r²SCAN with semicore states predicts that a Ga atom (bonded to 4 O at 1.79 to 1.90 Å) in amorphous-phase InGaZnO4 (defect-free, quenched sample 8) (remark: such values missed their lab check; a learned potential made the glass) has a gallium-71 quadrupolar coupling C_Q of 20.9 MHz.

RPBE//r²SCAN+rVV10 gives the etch step (*Si)(*SiF)2SiF + HF(g) → (*Si)(*SiF)SiF2 + *SiHF (HF breaking the Si-Si chain bond) on F-terminated Si(110) (one F per surface Si atom) (1.25 nm² cell) (remark: r2SCAN+rVV10 missed its lab check on barriers) a reaction barrier measured from the adsorbed initial state of 2.00 eV, a transition-state energy minus the sum of the isolated reactant energies of 2.06 eV, a reverse activation energy of 1.66 eV and an effective barrier (largest energy rise from an earlier to a later state along the pathway) of 2.06 eV.

PBE0-D3(BJ) on r²SCAN+rVV10 geometries gives one Ar atom in vitreous SiO2 (at one cell's bottleneck, in a ring of 8 Si and 8 O atoms, centred 2.03 Å from the nearest atom of the undisturbed glass, closest contact Ar to O 2.62 Å) (remark: not checked against measurements; a learned potential made the glass) a permeation activation energy EP (maximum along the most favorable pathway through the glass, measured from the free gas) of 1.22 eV and a migration barrier from the lowest-energy site to the highest saddle point on the most favorable path through the glass of 1.48 eV.

HSE06 (relaxed in HSE06) predicts that substitutional F on the O site in amorphous Ga-Zn-O (Ga:Zn = 1:1) (at an O site originally bonded to Ga at 1.80 Å, Ga at 1.83 Å, Zn at 1.95 Å) (remark: a learned potential made the glass; not checked against measurements; one site in one model) has a reaction energy for filling the oxygen vacancy with ½F2 (charge state 0 → +1, Fermi level at the CBM, negative if favorable) of -3.67 eV and a reaction energy for filling the oxygen vacancy with ½F2 (charge state +2 → +1, Fermi level at the CBM, negative if favorable) of -5.09 eV.

ωB97M-V without VV10//ωB97X-D3(BJ) gives gaseous FeS (name: iron monosulfide) a magnitude of the dipole moment of 6.30 D.

ωB97M-V/SMD//B3LYP-D4 gives the aqueous etching reaction in which HF acts with H3PO4 to split the Si–N bond of Si(OH)3-NH2 (a model cluster for Si3N4) (3 further explicit waters, etchant at 1 mol/L, its parts already together, associative path) (remark: this method missed its lab check; ωB97M-V's Si-N barriers are far below those from measured etch rates) an electronic part (gas phase) of the Gibbs activation barrier at 25 °C of 53.3 kJ mol⁻¹, a continuum solvation component of the Gibbs free energy barrier at 25 °C of -13.1 kJ mol⁻¹, a contribution of the zero-point energy change to the free energy of activation at 25 °C of -12.2 kJ mol⁻¹, a finite-temperature enthalpy correction to the Gibbs free energy barrier (without ZPVE) at 25 °C of 2.5 kJ mol⁻¹ and a −TΔS‡ at 25 °C of -5.9 kJ mol⁻¹.

rev-vdW-DF2 gives cyclo[C(C(CH)(CH2))CCHC(CH3)CHCH](ads) → cyclo[C(C(CH)(CH2))CCHC(CH2)CHCH](ads) + H(ads) on Ru(10-15) (remark: not checked against measurements) a reaction energy at infinite separation of the adsorbed species of -0.42 eV.

DFT (PBEsol) gives randomly placed Si atoms on V sites in VSi2 in P6222 (12.2 per 100 lattice sites, or 37% of the V sites) (remark: the lattice partly rebuilt itself on relaxing; not fully relaxed) an RMS atomic displacement from lattice sites of 0.38 angstrom and a largest principal strain against the perfect crystal at equal volume (in any cell, uncertain by up to 2 points) of 2.0 %.

r²SCAN+rVV10 predicts that one Pt atom on substrate-free monolayer 1H-MoS2 with an isolated O_S point defect in the top S sublayer (at the transition state for passing through) has a height relative to the layer mid-plane (negative below) of 0.18 angstrom, a QTAIM charge of Pt of 0.04 e, a Hirshfeld magnetic moment of Pt of 0.20 μB, a net magnetic moment (spin) of 0 μB, a closest Pt–O distance of 2.08 angstrom and a closest Pt–S distance of 2.29 angstrom.

CCSD(T)//ωB97X-D3(BJ) gives the gas-phase dissociative ionization e⁻ + GaH2(OSiMe3) → GaH2⁺ + OSiMe3 + 2 e⁻ (remark: not checked against measurements) a 0 K thermochemical threshold energy of 11.92 eV.

DFT (PBEsol) gives Fe-doped monoclinic Hf0.5Zr0.5O2 (P21/c) with Fe on 12.5% of cation sites and charge-compensating vacancies on 3.12% of O sites (stress-free, one quasi-random Hf14Zr14Fe4O62 cell) (remark: not checked against measurements) a shortest pseudocubic lattice parameter of 5.103 angstrom, a pseudocubic lattice parameter bpc, with apc ≤ bpc ≤ cpc of 5.157 angstrom and a longest edge of the pseudocubic cell of 5.286 angstrom.

LAK + Boltzmann transport gives C1-structure NiSi2(111) with Si termination and one Cl adatom per simulation cell (cut with its top layer 0.78 Å above the next (Ni) layer, 151 Å² surface cell) (remark: the same calculation in r2SCAN missed its lab check on pure metals) a diffusivity of surface scattering, 1 - p (0 if perfectly specular) of 0.551, a slope of film resistivity versus inverse thickness per surface, thick-film limit of 17.26 μΩ cm nm, a diffuse electron scattering cross section per defect of 6.1 Å² and an excess ρ·t over the clean surface for a normalized defect density of 1 nm⁻² of 1.92 μΩ cm nm.

DFT (r2SCAN) gives an O atom (bonded to 2 In and 1 Ga; 3.05 Å from the defect) at an O vacancy holding one H (charge +1; as H on metal; the missing O was bonded to 2 In and 1 Zn; nearest metals In at 1.9 Å, In at 2.2 Å, Zn at 3.0 Å, Ga at 3.2 Å and In at 3.7 Å) in amorphous indium gallium zinc oxide with an atomic ratio of In:Ga:Zn = 3:1:1 (remark: not checked against measurements; a learned potential made the glass; includes a lasting rearrangement of the glass; without the cell's charged background, about 0.2 eV higher per unit of positive charge; with the core hole its sign may differ) an O 1s XPS binding energy shift (initial-state approximation) referenced to the mean of all O sites in the defect-free film of 0.25 eV and an O 1s binding energy shift in the initial-state approximation, relative to the same atom without the defect of -0.03 eV.

hybrid DFT (HSE06) gives an Si2N• center near the Si2N2O/Si(001) interface (4.6 Å into the amorphous Si2N2O from interface 1, Fermi level at the VBM of Si, against H2 molecules) (remark: one site in one model; not checked against measurements) a ΔEf (q = 0) from the H-terminated site of 2.38 eV and a ΔEf (q = -1) from the H-terminated site of 2.09 eV.

r²SCAN+rVV10 gives TiO2 in the rutile structure with Mg on 1 of the Ti sites and 1 O site left vacant in 16 formula units (lowest arrangement found, stress-free, space group Cm, the ideal rutile cell's axes a ≤ b) (remark: not checked against measurements; the cell is polar, so this may be a frozen ferroelectric's response; undoped rutile TiO2 comes out much too soft; includes local shifts around the defects) an ionic contribution to the polarization based on formal charges of 8.8 μC/cm².

LAK + Boltzmann transport with a constant relaxation time gives YSi2 in P6/mmm (r2SCAN structure) (remark: the same calculation in r2SCAN missed its lab check on Hall coefficients for a constant mean free path; the lattice has imaginary phonons at 295 K in one or more functionals; the mean Hall coefficient's sign depends on the scattering that is assumed) a weak-field ordinary Hall coefficient at 295 K with the magnetic field along the a axis of -0.544 ×10⁻¹⁰ m³/C, a low-field ordinary Hall coeff. (295 K, B ∥ c, n-type negative) of 0.771 ×10⁻¹⁰ m³/C and a directionally averaged low-field Hall coefficient R0 at T = 295 K of -0.106 ×10⁻¹⁰ m³/C.